Computed values

Calculations on the Si-H cleavage reaction between the HF₂⁻ anion and the native oxide layer on Si in aqueous media (cluster model: Si(OSiH₃)₃-H) (3 added explicit waters, c(etchant) = 1 mol/L, along the associative path) with ωB97M-V/SMD//B3LYP-D4 (remark: this method missed its lab check) yield a Gibbs energy barrier at 25 °C (largest rise from the reactants or any minimum reached first) of 78.2 kJ/mol, a log10 of the Eyring rate per bond in s⁻¹ (25 °C, 1 mol/L of etchant) of -0.9 and a log10 of the second-order Eyring rate constant per bond in L mol⁻¹ s⁻¹ (25 °C, dilute limit) of -0.9.
Calculations on atomic Cl adsorbed on bare WC(0001), ending in W (at an adsorbate coverage of 1.14 per square nanometre) with rev-vdW-DF2 yield a shortest bond from adsorbate Cl to surface W of 2.50 Å.